DFT results

Q: What does LAK on r2SCAN geometries give for an O atom (bonded to 1 Ga and 2 Zn at 1.80 to 1.93 Å) in a-InGaZnO4 model prepared by cooling at 270 K/ps (defect-free, melt-quenched sample 7) (remark: such values missed their lab check; a learned potential made the glass)?
A: The ¹⁷O NMR quadrupolar coupling parameter C_Q is 5.16 MHz.

Q: What does HSE06 on r2SCAN geometries give for an O atom (bonded to 3 In and 1 Zn; 2.78 Å from the defect) at an O vacancy (charge 0; the missing O was bonded to 3 In and 1 Zn; nearest metals In at 1.9 Å, In at 2.0 Å, In at 2.4 Å, Zn at 2.7 Å and Ga at 3.6 Å) in amorphous 4:1:1 indium-gallium-zinc oxide (remark: such values missed their lab check; a learned potential made the glass; it may ionize in a larger cell)?
A: The ¹⁷O NMR quadrupolar coupling parameter C_Q is -3.81 MHz.

Task: estimate the LAK on r2SCAN geometries result for an O atom (bonded to 3 In and 1 Zn at 2.10 to 2.38 Å) in amorphous 3:1:2 indium-gallium-zinc oxide (defect-free, melt-quenched sample 4) (remark: such values missed their lab check; a learned potential made the glass).
Answer: ¹⁷O NMR quadrupolar coupling parameter C_Q 3.13 MHz

Task: estimate the LAK on r2SCAN geometries result for an O atom (bonded to 3 In and 1 Ga; to 2 In and 1 Ga without the defect; 2.70 Å from the defect) at an O vacancy (charge +2; the missing O was bonded to 4 In and 1 Ga; nearest metals Ga at 2.2 Å, In at 2.2 Å, In at 2.4 Å, In at 2.5 Å and In at 2.6 Å) in amorphous In-Ga-O with In:Ga = 3:1 (remark: such values missed their lab check; a learned potential made the glass; includes a lasting rearrangement of the glass).
Answer: ¹⁷O NMR quadrupolar coupling parameter C_Q 2.55 MHz

Task: estimate the HSE06 on r2SCAN geometries result for an O atom (bonded to 1 In and 3 Zn; 2.15 Å from the defect) at an O vacancy (charge +2; the missing O was bonded to 1 In and 3 Zn; nearest metals In at 2.1 Å, Zn at 2.3 Å, Zn at 2.7 Å, Zn at 3.1 Å and Zn at 3.2 Å) in amorphous In-Zn-O with In:Zn = 1:3 (remark: such values missed their lab check; a learned potential made the glass).
Answer: ¹⁷O NMR quadrupolar coupling parameter C_Q 3.54 MHz

Task: estimate the r2SCAN result for an O atom (bonded to 2 In and 2 Ga; 3.09 Å from the defect) at an O vacancy holding two H (charge 0; as two H on metals; the missing O was bonded to 1 In, 1 Ga and 2 Zn; nearest metals Zn at 1.7 Å, Ga at 1.9 Å, Zn at 2.3 Å, In at 2.4 Å and Zn at 3.5 Å) in amorphous 1:3:2 indium-gallium-zinc oxide (remark: such values missed their lab check; a learned potential made the glass).
Answer: ¹⁷O NMR quadrupolar coupling parameter C_Q 1.51 MHz and asymmetry parameter η of the electric field gradient tensor 0.51

Task: estimate the r2SCAN result for an O atom (bonded to 2 In and 2 Zn; 3.18 Å from the defect) at an O vacancy holding two H (charge +2; as one H on metal and a hydroxyl; the missing O was bonded to 2 In and 1 Zn; nearest metals Zn at 1.9 Å, In at 2.0 Å, In at 2.3 Å, In at 3.2 Å and In at 3.4 Å) in amorphous In-Zn-O with In:Zn = 1:1 (remark: such values missed their lab check; a learned potential made the glass).
Answer: ¹⁷O NMR quadrupolar coupling parameter C_Q -2.22 MHz and asymmetry parameter η of the electric field gradient tensor 0.74

Q: What does r2SCAN give for an O atom (bonded to 1 In and 2 Ga at 1.85 to 2.12 Å) in amorphous In-Ga-Zn oxide (In:Ga:Zn = 3:1:1) (defect-free, quenched sample 3) (remark: such values missed their lab check; a learned potential made the glass)?
A: The ¹⁷O NMR quadrupolar coupling parameter C_Q is 5.07 MHz and the asymmetry parameter η of the electric field gradient tensor is 0.41.

Q: What does r2SCAN give for an O atom (bonded to 1 In and 2 Ga; 3.50 Å from the defect) at an O vacancy holding two H (charge +2; as one H on metal and a hydroxyl; the missing O was bonded to 2 In and 2 Ga; nearest metals Ga at 1.8 Å, Ga at 2.2 Å, In at 2.4 Å, In at 2.5 Å and Zn at 3.5 Å) in amorphous 4:2:3 indium-gallium-zinc oxide (remark: such values missed their lab check; a learned potential made the glass; the sign means little, as η is near 1)?
A: The ¹⁷O NMR quadrupolar coupling parameter C_Q is 4.24 MHz and the asymmetry parameter η of the electric field gradient tensor is 0.97.

Task: estimate the LAK on r2SCAN geometries result for an O atom (bonded to 4 In at 2.15 to 2.34 Å) in amorphous form of In2O3 (defect-free, melt-quenched sample 1) (remark: such values missed their lab check; a learned potential made the glass).
Answer: ¹⁷O NMR quadrupolar coupling parameter C_Q 4.40 MHz

Q: What does HSE06 on r2SCAN geometries give for an O atom (bonded to 1 Ga and 2 Zn; to 2 Ga and 1 Zn without the defect; 3.67 Å from the defect) at interstitial H (charge -1; as a hydroxyl; nearest metals Ga at 2.3 Å, Ga at 2.4 Å, Ga at 2.4 Å, Ga at 2.9 Å and Ga at 3.0 Å) in amorphous Ga-Zn-O with Ga:Zn = 5:1 (remark: such values missed their lab check; a learned potential made the glass; metals trap two of the electrons, and in HSE06 such forms are almost never as stable as charge +1)?
A: The ¹⁷O NMR quadrupolar coupling parameter C_Q is 3.65 MHz.

Q: What does HSE06 on r2SCAN geometries give for an O atom (bonded to 2 In and 2 Zn; 2.93 Å from the defect) at an O vacancy (charge 0; the missing O was bonded to 4 In; nearest metals In at 2.1 Å, In at 2.2 Å, In at 2.6 Å, In at 2.7 Å and Zn at 3.3 Å) in amorphous In-Zn oxide (In:Zn = 5:1) (remark: such values missed their lab check; a learned potential made the glass; the structure isn't a minimum in HSE06)?
A: The ¹⁷O NMR quadrupolar coupling parameter C_Q is 1.90 MHz.

Task: estimate the r2SCAN result for an O atom (bonded to 1 In, 1 Ga and 1 Zn; 3.77 Å from the defect) at an O vacancy (charge 0; the missing O was bonded to 2 In and 1 Ga; nearest metals In at 2.2 Å, In at 2.3 Å, Ga at 2.9 Å, In at 3.0 Å and Zn at 3.4 Å) in amorphous In-Ga-Zn oxide (In:Ga:Zn = 2:3:1) (remark: such values missed their lab check; a learned potential made the glass; it may ionize in a larger cell).
Answer: ¹⁷O NMR quadrupolar coupling parameter C_Q 6.19 MHz and asymmetry parameter η of the electric field gradient tensor 0.48